DFT results

Calculations on Ti2FeIr [P4/mmm] with DFT (r2SCAN) yield a shear modulus of 96 GPa and a Young's modulus of 247 GPa.

With r2SCAN+rVV10, we obtain for Rb7Li5Cd3Mn2Fe2S14 [Cm] a shear modulus of 18 GPa and a Young's modulus of 46 GPa.

Calculations on BaFe2O3(OH)2·9H2O [#2] with r2SCAN+U+rVV10 yield a shear modulus of 11 GPa and a Young's modulus of 30 GPa.

With DFT (r2SCAN), we obtain for C5 Ca2 Co5 Lu3 [#77] a shear modulus of 62 GPa and a Young's modulus of 157 GPa.